Q: What does r2SCAN give for the ScNbFeAl3 (11-20) surface (space group R-3m, no. 166)?
A: The γ_surf is 1.9 J m-2.

Q: What does r2SCAN give for the Sc2ZrGe3 (010) surface (space group Cmcm, no. 63)?
A: The γ_surf is 1.2 J m-2.

Task: estimate the r2SCAN result for the Na3La8CuNb4O24 (11-1) surface (space group P-1, no. 2).
Answer: γ_surf 0.9 J m-2

Q: What does r2SCAN give for the ZnGa4As4S (11-20) surface (space group R3m, no. 160)?
A: The γ_surf is 0.7 J m-2.